Sr2InSbO6 in P21/c by r²SCAN -> high-frequency dielectric constant ε∞ (r2SCAN) 3.94
Al6Pt7Sm4 in Im-3m, #229 by GGA-PBE -> volume per atom 18.9 A^3/atom
CuBe3 in P63/mmc by r²SCAN -> total magnetic moment per atom 0.00 Bohr magnetons per atom
In2Pt4K3 in C2/c, #15 by r²SCAN -> total magnetic moment per atom 0.00 Bohr magnetons per atom
double perovskite CrSr2SbO6 in C2/m, #12 by r²SCAN -> total magnetic moment per atom 0.00 Bohr magnetons per atom
NiPS in P21, #4 by r²SCAN -> total magnetic moment per atom 0.00 Bohr magnetons per atom
cadmium thiogallate (CdGa2S4) by GGA-PBE -> density 3.82 g cm⁻³, energy relative to the most stable decomposition products -27 meV atom⁻¹, cohesive energy 3.30 eV atom⁻¹ [experimental value: density 4.03 g/cm³ (defect chalcopyrite)]
SnPb2F6 in Pm, #6 by r²SCAN -> density 6.96 g cm⁻³, cohesive energy 4.04 eV atom⁻¹
Al4GaCoZr in I4mm, #107 by r²SCAN -> density 4.80 g cm⁻³, energy relative to the most stable decomposition products 68 meV atom⁻¹, cohesive energy 4.38 eV atom⁻¹, Fermi-level density of states 0.44 per eV per atom
Cs2LiCeI6 in Fm-3m by r2SCAN+U (remark: the magnetic order is undecided) -> largest atomic magnetic moment 1.03 μB, saturation magnetization 0.03 T, energy by which FM order is favored over the best competing order 0.0 meV per magnetic atom
ZnPrLiSb2 in P21/m, #11 by r2SCAN+rVV10 (remark: 4f moments left out) -> total magnetic moment per atom 0.00 Bohr magnetons per atom
Sc6Y2O3 in I4/mmm, #139 by r²SCAN -> calculated energy band gap 0.00 eV
CoSrOS in P63mc, #186 by r²SCAN -> energy lowering from the trial's own spin structure to the most stable one found, whether collinear or non-collinear 2.1 meV per magnetic atom, noncollinear stabilization energy with the crystal structure held fixed 0.0 meV per magnetic atom, noncollinear (NCL) energy gain ΔE vs. the lowest collinear (CL) state 0.0 meV per magnetic atom, stabilisation energy of non-coplanar magnetic order with respect to the lowest-energy planar or collinear order 0.0 meV per magnetic atom, ΔE = E(FM) − E(lowest order, noncollinear included) 20 meV per magnetic atom, net magnetization after relaxing the spin orientations 0.00 T
NaLi3TiO4 in I222 by r2SCANh -> E_f -2.44 eV atom⁻¹
BeSm2SrO5 in P2221, #17 by HSE -> density 7.16 g cm⁻³, energy relative to the most stable decomposition products 35 meV atom⁻¹
YAgS2 in R-3m, #166, NM calculation by r2SCAN+rVV10 -> volume per atom 21.1 A^3/atom
Os3Re4B3 in P63mc, #186 by r²SCAN -> total magnetic moment per atom 0.00 Bohr magnetons per atom
HeCoF3 in I4/mcm, temperature: 300 by PET-OMat, anharmonic (SCPH), on a structure that the potential relaxed and DFT didn't -> static frequency of the softest supercell mode at 300 K from SCPH with an MLIP 45 cm⁻¹, lowest static phonon frequency among unit-cell-doubling modes at 300 K from SCPH using a machine-learning interatomic potential 45 cm⁻¹, σ^A(300 K) from SCPH using an ML potential 0.49, SCPH phonon free energy at 300 K using a machine learning interatomic potential 3.6 meV atom⁻¹, minimum T with no imaginary phonon modes (SCPH + MLIP) 0.0 K
Mn2GeSe4 in I-42m, #121 by r²SCAN -> E_f -0.66 eV atom⁻¹
orthorhombic calcium ferrate(IV) by r²SCAN -> density 4.54 g cm⁻³, energy relative to the most stable decomposition products -30 meV atom⁻¹, cohesive energy 5.33 eV atom⁻¹
PtGeTe in P21, #4, NM calculation by r2SCAN+rVV10 -> volume per atom 20.9 A^3/atom
Pt2ErSi in Pnma, #62 by GGA-PBE -> K0 154 GPa
InSiI5 in C2/c, #15 by r2SCAN+rVV10 -> E_f -0.44 eV atom⁻¹
KGeCl3 in P21/m by G0W0 with the Bethe-Salpeter equation (from r2SCAN) -> calculated optical bandgap at the G0W0/BSE level 4.87 eV, lowest direct excitonic transition energy from G₀W₀ and the Bethe–Salpeter equation 4.89 eV, calculated excitonic binding energy entering the optical bandgap 1.14 eV